First-principles data

Task: estimate the harmonic transition-state theory on optB88-vdW//rev-vdW-DF2 result for the reaction Ti(CH3CH(CH3)O)(NH3)* → Ti(CH3CH(CH3)OH)(NH2)* on N/Ti-terminated TiN(100) (remark: the same calculation in rev-vdW-DF2 missed its lab check on barriers).
Answer: log10(k_rev/s⁻¹) at 300 °C 10.1

Task: estimate the HSE06 ΔSCF on r²SCAN+rVV10 geometries result for an N atom (in C8H26HfN4; bonded to 2 C and Hf; one of 2 alike) of reacted Hf(NMe2)4 (turned into C8H26HfN4 (with H2 from the slab, on O)) on amorphous Ta2O5 with a surface OH density of 4.7 nm⁻² (coverage 0.79 per nm²) (remark: its lab check passed, but had no case like this; one small patch, and a learned potential made the glass; the surface is metastable, as it has a lower form; other products may be lower).
Answer: N 1s BE (vs. E_vac of the adsorbate-free surface, one-point calibration to experiment) 402.78 eV

Task: estimate the B3LYP-D4/C-PCM result for aqueous F⁻ + SiH2(GeH3)-GeH3 (SiGe cluster model), fourth transition state of Si-Ge bond cleavage (4 further explicit waters, etchant at 1 mol/L, associative path; at this point: H transfer).
Answer: interatomic distance r(Si-Ge) for the bond to the departing group 4.293 angstrom and magnitude of the imaginary wavenumber 1296 cm⁻¹

Task: estimate the PBEsol result for site-exchange disorder in FeSi2 (iron disilicide) (space group P4/mmm) (long-range order parameter 0.74, where 1 is ordered and 0 random, begun with parallel moments) (remark: not fully relaxed).
Answer: approximate relative contribution of iron to the PDOS at E_F 90 % and approximate relative contribution of silicon to the PDOS at E_F 10 %

Q: What does HSE06 give for W on Si's site in zinc-blende SiGe (space group F-43m) (an ordered alloy, charge 0, spin 1, about Td symmetry, nucleus: Ge with 3 Si at 2.40 Å and 1 W at 2.49 Å, 2.49 Å from the atom with the most spin, mean of 4 alike) (remark: the isotropic part lacks core polarization)?
A: The ⁷³Ge principal hyperfine coupling constant of smallest magnitude is 15.1 MHz, the ⁷³Ge hyperfine principal value A_2 (ordered by magnitude) is 15.1 MHz and the germanium-73 hyperfine interaction along the principal axis of strongest coupling is 17.7 MHz.

Task: estimate the r2SCAN result for an O atom (bonded to 3 Ga; 3.88 Å from the defect) at interstitial H (charge +1; as a hydroxyl; nearest metals Ga at 2.4 Å, Ga at 2.5 Å, Ga at 2.9 Å, Ga at 3.1 Å and Zn at 3.3 Å) in amorphous Ga-Zn oxide (Ga:Zn = 5:1) (remark: not checked against measurements; a learned potential made the glass; without the cell's charged background, about 0.2 eV higher per unit of positive charge; with the core hole its sign may differ).
Answer: initial-state O 1s core-level shift (CLS) from the mean O binding energy in the defect-free film -0.09 eV and O 1s binding energy shift without final-state effects, relative to the same atom in the absence of the defect 0.02 eV

Task: estimate the HSE06 on r²SCAN geometries result for hexagonal SiC (4H, P6₃mc) with 1.3×10²¹ O atoms/cm³ occupying 2.78% of the Si positions (periodic array of neutral dopants, site beside 4 C (hexagonal), at the undoped r2SCAN lattice, site symmetry m, no spin-orbit coupling) (remark: not checked against measurements; another form is close in energy, and other methods may prefer it).
Answer: total magnetic moment per dopant 2 μB, local magnetic moment of O 0.13 μB and magnetic moment on the neighbours of O 0.79 μB

Q: What does r2SCAN give for the rearranged defect that replaces one Si with C in PdSi (palladium monosilicide) (space group Pnma)?
A: The relaxation volume in a 192-site supercell is -0.1 Å3, the d_min(defect–Si) is 1.85 angstrom and the Bader charge of the C defect atom is -2.73 e.

Task: estimate the PBEsol result for the band of the Si-O stretch of OH bonded to Si (the lower in wavenumber of 2 such; one mode per cell) at the reacting site after the step O-SiMe3* + ZnEt2 → O-ZnEt* + SiMe3Et (earlier: SiMe3(NMe2) binds at O-H and loses NMe2 as HNMe2) on (101) surface of α-cristobalite SiO2 with 4.9 Q³ silanols/nm² (1.6 nm² cell) (remark: not checked against measurements; the product may have lower forms; rough, from few k-points).
Answer: IR intensity per cell summed over both in-plane directions 180 km/mol

Q: What does rev-vdW-DF2 give for CF2O(a) → CFO(a) + F(a) on the Rh(100) facet (remark: not checked against measurements)?
A: The reaction energy for separately adsorbed reactants and products is -0.91 eV.

Q: What does B3LYP-D4/C-PCM give for the first transition state in the aqueous cleavage of the Sn-O bond of Sn(CH3)(OH)2-OSn(OH)2CH3 (a cluster model of a tin-oxo resist) by HF (3 further explicit waters, etchant at 1 mol/L, a path on which the metal first binds the new group; at this point: Sn-F forms)?
A: The magnitude of the imaginary wavenumber is 81 cm⁻¹ and the d(Sn–F) of the forming bond is 2.704 angstrom.

Task: estimate the HSE06 on r²SCAN geometries result for a Zn atom (bonded to 4 O at 1.89 to 2.09 Å) in amorphous oxide with a metal composition of In:Ga:Zn = 1:3:6 (defect-free, quenched sample 7) (remark: such values missed their lab check; a learned potential made the glass; the sign means little, as η is near 1).
Answer: C_Q (e²qQ/h) of ⁶⁷Zn -27.5 MHz

Task: estimate the r²SCAN+rVV10 result for the 6-cation-layer rutile (P42/mnm) TiO2(110) slab in vacuum (2×1 cell, bare, doped with 2 Sc for Ti and 1 O vacancy per 38 Å² cell, dopants in the second cation layer) (remark: this method missed its lab check).
Answer: E_seg, energy with the dopants at the segregated site minus that with them at the film center -0.227 eV per Sc

Task: estimate the CCSD(T)//ωB97X-D3(BJ) result for the gas-phase dissociative electron attachment e⁻ + MoCpMe2 → MoMe2 + Cp⁻ (remark: not checked against measurements; a ground state's spin is unsure).
Answer: thermodynamic threshold energy at 0 K 1.66 eV

Task: estimate the PBEsol result for Sn diffusion along the coincidence interface of Cu(111) with Al-terminated α-Al2O3(0001) (matched at 13:4 surface cells, rotated by 13.9°, Al2O3 strained by -4.2% and -4.2%) (remark: the same calculation in r2SCAN missed its lab check; an idealized interface; metastable, as the host can rebuild around the defect; the cell's two interfaces act on each other across the thin layer).
Answer: E(Sn interstitial or interstitialcy) − E(most stable Sn state there) 0.92 eV

Task: estimate the r2SCAN result for a Zn atom (bonded to 3 O; to 4 O without the defect; 3.75 Å from the defect) at interstitial H (charge -1; as H on metal; nearest metals In at 1.8 Å, In at 2.2 Å, Zn at 2.4 Å, Ga at 3.1 Å and Ga at 3.3 Å) in a-InGaZnO4 (remark: not checked against measurements; a learned potential made the glass; usually not the lowest form at this charge; includes a lasting rearrangement of the glass; without the cell's charged background, about 0.2 eV higher per unit of positive charge; with the core hole its sign may differ).
Answer: initial-state Zn 1s core-level shift (CLS) from the mean Zn binding energy in the defect-free film 0.56 eV and Zn 1s binding energy shift without final-state effects, relative to the same atom in the absence of the defect 0.47 eV